DFT results

[DFT-r2SCAN] Cs6LiO2 (space group Cmmm): maximum magnetic moment on an individual atom = 0.01 Bohr magnetons, net magnetization = 0.01 T, Fermi-level spin polarization magnitude = 12 %
[r2SCAN+rVV10] trigonal Eu2SnCl6 (space group P-3m1) (remark: the magnetic order is undecided): maximum magnetic moment on an individual atom = 6.89 Bohr magnetons, net magnetization = 0.67 T, energy change from FM to the most stable non-FM ordering = 0.0 meV per magnetic atom